[DFT (r2SCAN)] La₂O₂(O₂) (space group C2/m): conduction-band effective mass = 0.91 m0
[DFT (r2SCAN)] LuSnSbO₆ (space group P312): conduction-band effective mass = 0.36 m0
[r²SCAN+U] HgV₄Cl₈ (space group C2/m): conduction-band effective mass = 8.10 m0
[DFT (r2SCAN)] Li2PdH4 (space group I4/mmm): conduction-band effective mass = 0.36 m0
[r²SCAN+U] Cu₂CoFe₃(PO₄)₆ (space group R3): conduction-band effective mass = 4.70 m0
[r²SCAN+rVV10] ReBr₂Cl₂ (space group C2/m): conduction-band effective mass = 2.40 m0
[r²SCAN+rVV10] Y2OI3 (space group C2/m): conduction-band effective mass = 1.20 m0
[r²SCAN+rVV10] NaDySe₂ (space group R-3m): conduction-band effective mass = 0.49 m0
[DFT (r2SCAN)] stringhamite (CaCuSiO₄·H₂O): conduction-band effective mass = 20.00 m0
[r²SCAN+U] Bi₃MoO₇ (space group C2): conduction-band effective mass = 3.80 m0
[DFT (r2SCAN)] Hg₂(HF₂)F₃ (space group Cmcm): conduction-band effective mass = 0.47 m0
[r²SCAN+U] MgCrSi₂O₆ (space group C2/c): conduction-band effective mass = 4.60 m0
[r²SCAN+rVV10] Ba2SnTe3 (space group P-3m1): conduction-band effective mass = 0.36 m0
[DFT (r2SCAN)] Ruddlesden-Popper strontium orthotitanate: conduction-band effective mass = 0.68 m0
[r²SCAN+U] La2FePdO6 (space group C2/m): conduction-band effective mass = 0.85 m0
[r²SCAN+U] V₄O₅F₇ (space group P1): conduction-band effective mass = 1.90 m0
[DFT (r2SCAN)] Tl₂Ra₂Cu₂HgO₈ (space group I4mm): conduction-band effective mass = 1.30 m0
[r²SCAN+U] TiV₃Sb₂(PO₄)₆ (space group P1): conduction-band effective mass = 27.00 m0
[r²SCAN+rVV10] Ba₄TeS₃ (space group Cmmm): conduction-band effective mass = 0.45 m0
[r²SCAN+U] MgTi₁₁O₂₀ (space group Pm): conduction-band effective mass = 21.00 m0
[DFT (r2SCAN)] Na₅Li₃Ti₂S₈ (space group C2/c): conduction-band effective mass = 2.70 m0
[r²SCAN+U+rVV10] molybdenum pentafluoride (space group C2/c): conduction-band effective mass = 6.40 m0
[r²SCAN+U] potassium cobalt formate (space group C2/c): conduction-band effective mass = 11.00 m0
[DFT (r2SCAN)] NaPtRhO₄ (space group Imma): conduction-band effective mass = 1.30 m0